crystal & symmetry & case & theory & near-Fermi-level density of states (DOS, window half-width ≈ 0.2 eV) [states/eV per atom] & degree of spin polarisation around E$_{F}$ [%] & largest single-site spin moment (m$_{max}$) [Bohr magnetons] \\
\hline
Mn2Rh3Sb & P-3m1 & (10-10) surface, 3.8 Å film & DFT (PBEsol) & 0.710 & 39.97 & 3.904 \\